Simulation summary

| Formula | Space group | Case | Functional | Remark | Result |
|---|---|---|---|---|---|
| bare Mo(110) | - | bis(ethylcyclopentadienyl)ruthenium adsorbed on a full inhibitor layer of butanethiol (bound by BuSH → C4H9S* + ½ H2; 5.9 per nm²), less one molecule per cell,, 1.54 nm² cell | r2SCAN+rVV10 | not checked against measurements | molecular adsorption energy (negative if bound) -0.69 eV |
| gas-phase dissociation Bi(vinyl)2⁺ → Bi(vinyl)⁺ + C2H3 | - | - | ωB97M-V//ωB97X-D3(BJ) | not checked against measurements | dissociation energy at 0 K 2.65 eV |
| beta-Si3N4 (0001) surface, 6.0 NH2/nm² + 6.0 NH/nm² | - | reaction N-SiCl3* + N2H4 → N-SiCl2(NHNH2)* + HCl (co-reactant's ligand exchange; following N-H* + SiCl4 → N-SiCl3* + HCl; the grafted Si is bonded to one NH of the surface), 1.50 nm² surface cell | transition-state theory on HSE06-D3(BJ)//r2SCAN+rVV10 | r2SCAN+rVV10 missed its lab check on barriers; the products lie above the transition state | log10 of the rate of crossing the barrier in s⁻¹ (from the gas at 1 Torr, per free site, 100 °C) -1.4; log10 of the rate of crossing the barrier in s⁻¹ (from the gas at 1 Torr, per free site, 200 °C) -1.0; log10 of the rate of crossing the barrier in s⁻¹ (from the gas at 1 Torr, per free site, 300 °C) -0.6; log10 of the rate of crossing the barrier in s⁻¹ (from the gas at 1 Torr, per free site, 400 °C) -0.4; log10 of the rate constant of crossing the barrier in s⁻¹ (from the adsorbed state, 100 °C) 4.2; log10 of the rate constant of crossing the barrier in s⁻¹ (from the adsorbed state, 200 °C) 6.2 |
| bare, unpassivated (110) NiAl | - | C atom (in C5MoO5; bonded to O and Mo; one of 5 alike) of reacted Mo(CO)6 (split into C5MoO5 (on Al and Ni) and CO (on Ni)), coverage = 1.08/nm2 | r2SCAN+rVV10 | other products may be lower | bond length C-O 1.15 Å; bond length C-Mo 2.05 Å; height above the adsorbate-free surface's top heavy atom 2.7 Å |
| dissociation of adsorbed CH3NCH2 into adsorbed CH2NCH2 and H on Cu(111) | - | - | r2SCAN+rVV10//rev-vdW-DF2 | the same calculation in rev-vdW-DF2 missed its lab check | activation barrier from the adsorbed reactant 0.99 eV; energy of the transition state relative to the gas-phase reactant 0.00 eV |
| tin triphosphide (SnP3) | R-3m | structure optimized with r2SCAN | r²SCAN | - | mean Fermi velocity 7.60 ×10⁵ m/s |
| alpha-quartz SiO2 | P3221 | Na migration by the interstitial mechanism, path: the lowest for long-range travel along one line, charge +1 | r²SCAN | not checked against measurements | migration barrier 0.07 eV; migration volume (positive if pressure raises the barrier) 1.0 Å³; slope of the migration barrier with tensile biaxial strain in the (001) plane -4 meV/%; slope of the migration barrier with tensile strain under uniaxial stress along [100] (minimum over orientations) -33 meV/%; slope of the migration barrier with tensile strain under uniaxial stress along [100] (maximum over orientations) 14 meV/% |
| amorphous Ga-Zn mixed oxide with a molar Ga-to-Zn ratio of 1:5 | - | Zn atom (neighbours O at 1.93, 1.97 and 2.01 Å; nearest metal Zn at 2.93 Å; 1.97 Å from the defect) at an O vacancy (charge +1; the missing O was bonded to 2 Ga and 1 Zn; nearest metals Ga at 1.6 Å, Zn at 2.0 Å, Ga at 2.9 Å, Zn at 3.0 Å and Ga at 3.4 Å) | LAK on r2SCAN geometries | a learned potential made the glass; this form is never the stable one in HSE06 | net s spin on the atom (in its PAW sphere) 0.009 electrons; net p spin on the atom (in its PAW sphere) 0.021 electrons; net d spin on the atom (in its PAW sphere) 0.015 electrons |
| aqueous conversion of [Mn(C2H3O2)(H2O)4]⁺ (distorted octahedral, sextet, ligand bound by 2 carboxyl O) to [Mn(C2H3O2)(H2O)3]⁺ (trigonal bipyramidal, sextet, ligand bound by 2 carboxyl O) | - | balanced by liquid water; ligand, in any protonation state: acetate | ωB97M-V/SMD//B3LYP-D4 with no outer waters | not checked against measurements | standard Gibbs energy change at 25 °C 16.9 kJ/mol |
| bare Si(100) slab with p(2×2) dimer buckling | - | O atom (bonded to C, and to Si of the surface; O-C 1.20 Å, O-surface Si 1.95 Å) of intact adsorbed W(CO)6, coverage = 0.85/nm2 | r2SCAN ΔSCF on r2SCAN+rVV10 geometries | its lab check passed, but had no case like this; at best metastable, as a reacted form is lower; less sure, as electrons probably drifted into a level that the hole pulls down | core-level O 1s binding energy (from the vacuum level of the adsorbate-free surface, calibrated to one measured line) 538.72 eV |
| transformation of H3PO4 plus Si(OH)(SiH3)3 into H2O plus Si(SiH3)3(OP(O)(OH)2) under aqueous conditions | - | 1 M undissociated species in pure water, implicit solvent only | ωB97M-V/SMD//B3LYP-D4 | checked against only a few measurements | Gibbs energy of reaction at 25 °C 0.1 kJ/mol; electronic energy of reaction -21.0 kJ/mol |
| abstraction reaction PtCl2(CO)2 + SiH3 → PtCl(CO)2 + SiH3Cl in the gas phase | - | - | transition-state theory with Eckart tunneling on PBE0-D3(BJ)//ωB97X-D3(BJ) | not checked against measurements; in ωB97M-V at 300 °C it's limited by collisions, so only an upper bound; overstated, as the saddle lies below the reactants; strong spin-orbit coupling is left out | log10 of the rate constant in cm³ molecule⁻¹ s⁻¹ (100 °C, high-pressure limit) -9.4; log10 of the rate constant in cm³ molecule⁻¹ s⁻¹ (200 °C, high-pressure limit) -9.3; log10 of the rate constant in cm³ molecule⁻¹ s⁻¹ (300 °C, high-pressure limit) -9.4; log10 of the rate constant in cm³ molecule⁻¹ s⁻¹ (400 °C, high-pressure limit) -9.7 |
| Si(NH2)2⁺ formation from gas-phase SiH(NH2)2 (e⁻ + SiH(NH2)2 → Si(NH2)2⁺ + H + 2e⁻) | - | - | CCSD(T)//ωB97X-D3(BJ) | not checked against measurements | thermochemical threshold energy at 0 K 9.96 eV |
| melt-quenched amorphous InGaZnO4 (quench rate 270 K/ps) | - | O atom (bonded to 1 In and 2 Ga at 1.84 to 2.14 Å), defect-free, melt-quenched sample 2 | r²SCAN | such values missed their lab check; a learned potential made the glass | quadrupole coupling C_Q of ¹⁷O 5.02 MHz; field-gradient asymmetry η 0.51 |
| Ru(0001), with a quarter layer of O in hcp hollows (2×2) | - | Si atom (in C6H18N3Si; bonded to 3 N, and to O of the surface) of reacted SiH(NMe2)3 (split into C6H18N3Si (on O) and H (on Ru)), coverage 0.99 per nm² | PBEsol ΔSCF on r2SCAN+rVV10 geometries | not checked against measurements; other products may be lower | core-level Si 2p3/2 binding-energy shift (relative to Si bonded to H and 3 N in gaseous SiH(NMe2)3, after adding the adsorbate-free surface's work function) 0.80 eV |
| monolayer GeS in the SnS structure | - | at -2% strain along the armchair axis with the other axis held, in a form with the polar displacement turned along the zigzag axis, on the polar form's lattice | r2SCAN+rVV10 | not checked against measurements | energy relative to the polar form 738.43 meV per 4-atom cell |
| c-boron nitride | - | substitutional F impurity at the N site (F_N), in the q = +2 charge state | r²SCAN | - | on-site force constant of F (in any direction) 9.6 eV/Å² |
| amorphous InGaZnO_x (In/Ga/Zn molar ratio 4/2/3) | - | In atom (bonded to 5 O; 3.76 Å from the defect) at an O vacancy (charge +2; the missing O was bonded to 1 Ga and 2 Zn; nearest metals Zn at 2.0 Å, Ga at 2.1 Å, Zn at 2.3 Å, In at 3.5 Å and Ga at 3.6 Å) | r²SCAN | not checked against measurements; a learned potential made the glass; without the cell's charged background, about 0.2 eV higher per unit of positive charge; with the core hole its sign may differ | initial-state In 1s binding-energy shift (relative to its element's mean in the defect-free film) 0.32 eV; initial-state In 1s binding-energy shift (relative to the same atom without the defect) 0.39 eV |
| a-Ga2O3 | - | Ga atom (bonded to 4 O; 3.38 Å from the defect) at an O vacancy holding one H (charge +1; as H on metal; the missing O was bonded to 3 Ga; nearest metals Ga at 1.7 Å, Ga at 1.9 Å, Ga at 2.5 Å, Ga at 3.1 Å and Ga at 3.5 Å) | LAK on r2SCAN geometries | such values missed their lab check; a learned potential made the glass; the sign means little, as η is near 1 | quadrupole coupling C_Q of ⁷¹Ga -11.7 MHz |
| ionizing electron–ZrH3(SH) collision producing ZrH3 + SH⁺ + 2e in the gas phase | - | - | B2GP-PLYP-D3(BJ)//ωB97X-D3(BJ) | not checked against measurements | thermochemical threshold energy at 0 K 14.36 eV |
| amorphous In-Ga-Zn oxide (In:Ga:Zn = 1:1:2) | - | O atom (bonded to 2 Ga and 2 Zn at 1.87 to 2.03 Å), defect-free, quenched sample 1 | HSE06 on r2SCAN geometries | such values missed their lab check; a learned potential made the glass | quadrupole coupling C_Q of ¹⁷O 3.53 MHz |
| aluminum (Al) | Fm-3m | unsupported Ø 0.55 nm nanowire with [100] axial orientation, made, 6 atoms per period | r²SCAN | partly reconstructed from the ideal cut | density of states at the Fermi level 0.322 states/(eV atom) |
| SiI2N(C(CH3)(NCH3))(CH3) adsorbed on Sc/Si-terminated ScSi(010) (axes c < a < b) | - | - | optB88-vdW//rev-vdW-DF2 | the same calculation in rev-vdW-DF2 missed its lab check; the program warned about an electronic state; some starts fell apart, so it may be short-lived | formation energy (against CH4(g), NH3(g), SiH4(g), HI(g) and H2(g)) -0.26 eV |
| 4H-SiC | P63mc | B on Si's site next to a vacancy of C, 4H polytype, charge -1, on the C site with 4 Si at 1.88 to 1.90 Å and the Si site with 4 C at 1.88 to 1.89 Å | r²SCAN | such values missed their lab check; the frozen core may make Si's shifts 10 to 20% too large | initial-state Si 2p binding-energy shift from the perfect crystal (one atom 2.3 Å from the defect's centre) -0.14 eV; initial-state Si 2p binding-energy shift from the perfect crystal (one atom 2.5 Å from the defect's centre, the lower in value of 2 sorts there) -1.11 eV; initial-state Si 2p binding-energy shift from the perfect crystal (one atom 2.5 Å from the defect's centre, the higher in value of 2 sorts there) -0.58 eV; initial-state Si 2p binding-energy shift from the perfect crystal (mean over 2 atoms 3.1 Å from the defect's centre, the lower in value of 2 sorts there) -0.34 eV; initial-state Si 2p binding-energy shift from the perfect crystal (one atom 3.1 Å from the defect's centre, the higher in value of 2 sorts there) -0.31 eV; initial-state Si 2p binding-energy shift from the perfect crystal (mean over 3 atoms 3.7 Å from the defect's centre) -0.16 eV |